compound, case, functional, remark, result
polar orthorhombic Hf0.5Zr0.5O2 (space group 29) with a cation-site Ge fraction of 6.25%, "biaxially strained (-2%) (001) film, one Hf15Zr15Ge2O64 special quasi-random supercell, monodomain state, direction 1 the long axis and direction 3 the polar axis, with P measured from fluorite", r2SCAN+rVV10, not checked against measurements, "d33,f (clamped film, out-of-plane) -2.75 pm/V"
anti-post-perovskite V3PN, "(010) single crystal, transport along [100], fully diffuse surface scattering (p = 0)", r2SCAN + a Boltzmann size-effect model, not checked against measurements; its bulk resistivity comes from a calculation that missed its lab check; the mean free path is too short for Boltzmann transport to be reliable, "ρ_film (5 nm, 295 K) 67.9 uOhm cm; ρ_film (10 nm, 295 K) 62.5 uOhm cm; ρ_film (20 nm, 295 K) 59.9 uOhm cm"
gas-phase reaction CrO2Cl2 + HF → CrO2FCl + HCl, -, r2SCAN-D4//PBE0-D3(BJ), not checked against measurements, reaction enthalpy ΔHr at T = 298 K 1.0 kJ mol⁻¹
the gas-phase ion-pair formation e⁻ + SnCl2Br → SnClBr⁺ + Cl⁻ + e⁻, -, PBE0-D3(BJ)//ωB97X-D3(BJ), not checked against measurements, thermochemical threshold Eth(0 K) 8.04 eV
antiparallel bilayer HfSe2 halfway between the AbC AcB and AbC BaC stackings, "compressive normal stress of 8 GPa across the layers, letters run bottom to top, capital letters denote anions", r2SCAN+rVV10, not checked against measurements, energy (enthalpy) change on going from AbC AcB to this stacking 60.04 meV per unit cell; interlayer gap Δz between the interfacial atomic planes 2.706 angstrom
complex of Ru(SiH3)Cl(CO)3 with SiH3Cl resulting from gas-phase silyl group transfer between RuCl2(CO)3 and Si2H6, multiplicity = 1, ωB97M-V//ωB97X-D3(BJ), not checked against measurements, H − H(separated reactants) at 298 K -170.1 kJ mol⁻¹
"bare Ge(100), with buckled dimers (p(2×2))", "SiH2Cl2 adsorbed, 1.28 nm² cell, gas at 10 Pa", transition-state theory on rev-vdW-DF2//r2SCAN+rVV10, this method missed its lab check on desorption, "log10(equilibrium coverage) of the molecularly adsorbed species at 250 °C, as a fraction of sites and with reactions neglected -8.7"
C2H5OH* on an otherwise adsorbate-free Ti(0001) facet, "coverage 0.84 per nm², reacted: split into C2H5O (on Ti) and H (on Ti), 1 O-H bond opened", vdW-DF2, the same calculation in r2SCAN+rVV10 missed its lab check; other products may be lower, reactive adsorption energy relative to the gas-phase molecule (negative = exothermic) -3.58 eV
non-crystalline InGaZnO4, "O atom (bonded to 1 In and 2 Ga; 2.76 Å from the defect) at interstitial H (charge -1; as H on metal; nearest metals Zn at 1.7 Å, Ga at 1.9 Å, In at 3.0 Å, In at 3.3 Å and Zn at 3.4 Å)", r2SCAN, "not checked against measurements; a learned potential made the glass; usually not the lowest form at this charge; without the cell's charged background, about 0.2 eV higher per unit of positive charge; with the core hole its sign may differ", "O 1s binding energy shift in the initial-state approximation, relative to the O mean in the pristine film 0.00 eV; defect-induced initial-state shift in the O 1s binding energy of the same atom -0.12 eV"
"hydroxylated α-Al2O3(0001), with 15.3 bridging OH per nm²", "band of the symmetric Si-C stretch of CH3 bonded to Si (mixed with the skeletal bend at Si bonded to two C, N and O; one mode per cell) at the reacting site after the step O-H* + SiMe2(NMe2)2 → O-SiMe2(NMe2)* + HNMe2, 1.4 nm² cell", rev-vdW-DF2, the product may have lower forms, mean bond distance of the stretching bonds 1.885 angstrom
"N-doped amorphous In-Zn-O (one N_O, In:Zn = 1:3)", -, HSE06, "a learned potential made the glass; not checked against measurements, and a related check on crystals missed; the sites that gave a value needn't be typical", "std. dev. of ΔEr among sites (O vacancy filling, reactant ½N2, charge state 0 to -1, Fermi level at the CB minimum) 0.58 eV; std. dev. of ΔEr among sites (O vacancy filling, reactant ½N2, charge state +2 to -1, Fermi level at the CB minimum) 0.76 eV"
rocksalt-structured Al0.75Sc0.25N with substitutional Ti (12.5% of cation sites) and charge-compensating cation vacancies (4.17% of cation sites), "no applied stress, one SQS realization with cell contents Al28Sc12Ti6N48", r2SCAN+rVV10, -, effective number of nearest neighbors of Al 5.8; average bond distance of Al to its bonded neighbors 2.053 angstrom; effective number of nearest neighbors of Sc 5.9; average bond distance of Sc to its bonded neighbors 2.162 angstrom; effective number of nearest neighbors of Ti 5.6; average bond distance of Ti to its bonded neighbors 2.059 angstrom
"B/P co-doped amorphous silica (3 B and 2 P per 14 Si, Si28B6P4O75 supercell)", "reaction B-O + HF → B-F + H-O of one molecule with one B-O bond, at the transition state for a representative 1.36 Å B–O bond, attacked B coordinated by 3 O, leaving O by 1 B and 1 Si at 124° to the bond", r2SCAN+rVV10, the glass is a bond-switching model; the attacked bond doesn't fully break, net atomic charge on the attacked B (Bader) 2.43 e; Bader charge of the leaving oxygen -1.54 e; partial charge (Bader) on the molecule's F -0.77 e; Bader charge on the transferred H atom 0.68 e
(101) surface of α-cristobalite SiO2 with a single-silanol density of 4.9 nm⁻², "C atom (bonded to H, 2 C and La; one of 15 alike) of intact adsorbed LaCp3, adsorbed at an areal density of 0.61/nm²", r2SCAN+rVV10, -, C-H bond distance 1.08 angstrom; length of the C–C bond 1.41 angstrom; C-La bond distance 2.87 angstrom; Δz above the uppermost heavy atom of the adsorbate-free surface 3.5 angstrom
gas-phase dissociative ionization e⁻ + GaH2(OiPr) → GaH2 + OiPr⁺ (rearranged) + 2 e⁻, -, PBE0-D3(BJ)//ωB97X-D3(BJ), not checked against measurements, thermochemical threshold Eth(0 K) 9.54 eV
a-Si3N4 surface bearing 4.3 NH2 groups and 4.3 NH groups per nm², "reaction Ru(tmm)(CO)3 → Ru(tmm)(CO)2* + CO (Ru(tmm)(CO)3 = tricarbonyl(trimethylenemethane)ruthenium) at a full inhibitor layer of trichloro(propyl)silane (bound by Si(nPr)Cl3 + H* → SiC3H7Cl2* + HCl; 2.6 per nm²), 1.16 nm² slab cell, gas phase at 10 Pa", transition-state theory on ωB97M-V//r2SCAN+rVV10, "not checked against measurements; a higher saddle may lie on the way; from a constrained structure, not a true saddle; its edge-sharing tetrahedra may be unusually reactive; one patch of a glass that a learned potential made; the slab has a lower form; with estimated vibrations", activation energy for reaction out of the adsorbed state from the Arrhenius equation at 250 °C 2.20 eV; log10 of the forward rate constant from the adsorbed state (s⁻¹) at 250 °C -7.7; base-10 logarithm of the reverse rate coefficient in s⁻¹ at 250 °C 5.4; log10 of the probability of reaction per gas-surface collision at 250 °C -19.7
gas-phase negative ion formation via e⁻ + IrHF2 → IrF2⁻ + H, -, r2SCAN-D4//ωB97X-D3(BJ), not checked against measurements, thermochemical threshold Eth(0 K) 0.35 eV
"amorphous mixed oxide of indium, gallium and zinc in the atomic proportions 1:3:6", "Ga atom (bonded to 4 O at 1.81 to 1.91 Å), defect-free, melt-quenched sample 4", r2SCAN with semicore states, such values missed their lab check; a learned potential made the glass, ⁷¹Ga C_Q 21.4 MHz
polar orthorhombic ZrO2(111) thin film (space group Pca2_1) with rhodium (111) top and bottom electrodes shorted together, "6 cation layers, mismatch taken up by straining the fcc Rh, abrupt interfaces, no domain walls, P = 0 taken at cubic fluorite", TASK on r2SCAN+rVV10 geometries, the same calculation in HSE06 missed its lab check, Schottky barrier for electrons ΦBn (P away from the contact) 2.26 eV; φBn at the interface where P points from the film into the electrode 2.38 eV; p-type SBH (polarization away from the interface) 2.83 eV; Schottky barrier for holes ΦBp (P toward the contact) 2.70 eV
gas-phase reaction Ru(C2H5)Cp(CO) + Si(CH3)(OSiH3)3 → Ru(Si(OSiH3)3)(C2H5)(CH3)Cp(CO), second reactant: a molecular model of a methyl; surface modeled: a low-k organosilicate, transition-state theory with Eckart tunneling on PBE0-D3(BJ)//ωB97X-D3(BJ), "not checked against measurements; another of the model's groups binds in the highest saddle, which may lie too low; part of the path wasn't followed, so the barrier may be higher", log₁₀ of the second-order rate constant (cm³ molecule⁻¹ s⁻¹) in the infinite-pressure limit at 100 °C -26.9; log₁₀ of the second-order rate constant (cm³ molecule⁻¹ s⁻¹) in the infinite-pressure limit at 200 °C -24.9; log₁₀ of the second-order rate constant (cm³ molecule⁻¹ s⁻¹) in the infinite-pressure limit at 300 °C -23.5; log₁₀ of the second-order rate constant (cm³ molecule⁻¹ s⁻¹) in the infinite-pressure limit at 400 °C -22.5
gaseous MoCl(NCMe), name: (acetonitrile)chloromolybdenum, ωB97X-D3(BJ), a ground state's spin is unsure, Hirshfeld partial charge on molybdenum 0.24 e; Hirshfeld partial charge on chlorine -0.39 e; Hirshfeld charge on the acetonitrile ligand 0.14 e; spin population (Hirshfeld) of the molybdenum atom 4.58; spin population (Hirshfeld) of the chlorine atom 0.14; Hirshfeld spin population on the acetonitrile ligand 0.28
polar orthorhombic HfO2 (space group 29) with cation-site Ca at 6.25% and compensating O vacancies on 3.12% of the O sublattice, "no applied stress, one SQS realization with cell contents Hf30Ca2O62", r2SCAN+rVV10, not checked against measurements, VRH bulk modulus 214 GPa; VRH shear modulus 105 GPa
"MoOCl4 + SiCl2 → MoO(SiCl3)Cl3 (insertion, gas phase)", -, CCSD(T)//ωB97X-D3(BJ), the same calculation in ωB97M-V missed its lab check on transition metals' reaction enthalpies, enthalpy change of the reaction at 298 K -196.7 kJ mol⁻¹
association equilibrium [MoO4]²⁻ + C3H4O4 ⇄ [MoO3(C3H2O4)(H2O)]²⁻ in aqueous medium, "ligand, in any protonation state: malonate", r2SCAN-D4/SMD//B3LYP-D4 with no outer waters, "not checked against measurements, and ωB97M-V/SMD's mean absolute error on binding constants is 8.1 log units", logarithmic equilibrium constant log K at 25 °C 5.6